With r2SCAN+rVV10, we obtain for ZrS2 (P-3m1) (1T phase, [0001] uniaxial tensile loading, remaining stresses relaxed to zero) a gap between the layers (at 0% tensile strain) of 2.973 Å, a gap between the layers (at 1% tensile strain) of 3.028 Å, a gap between the layers (at 2.5% tensile strain) of 3.110 Å, a gap between the layers (at 5% tensile strain) of 3.251 Å, a gap between the layers (at 7.5% tensile strain) of 3.394 Å and a gap between the layers (at 8.8% tensile strain) of 3.467 Å.